| Formula | System | Functional | Remark | Isotropic ⁶⁹Ga hyperfine coupling [MHz] | Principal ⁶⁹Ga hyperfine value (smallest in size) [MHz] | Principal ⁶⁹Ga hyperfine value (middle in size) [MHz] | Principal ⁶⁹Ga hyperfine value (largest in size) [MHz] |
|---|---|---|---|---|---|---|---|
| amorphous gallium zinc oxide with an atomic Ga:Zn ratio of 5:1 | Ga atom (neighbours O at 1.86, 1.88 and 1.88 Å; H at 1.71 Å; nearest metal Ga at 2.74 Å; 1.57 Å from the defect) at an O vacancy holding one H (charge 0; as H on metal; the missing O was bonded to 3 Ga; nearest metals Ga at 1.6 Å, Ga at 1.8 Å, Ga at 2.0 Å, Ga at 3.5 Å and Ga at 3.5 Å) | r²SCAN | not checked against measurements; a learned potential made the glass; the structure isn't a minimum in HSE06; this method's Ga and In couplings were 30 to 70% too small in two measured radicals; the isotropic part lacks core polarization; this form is never the stable one in HSE06 | 329 | 293 | 295 | 400 |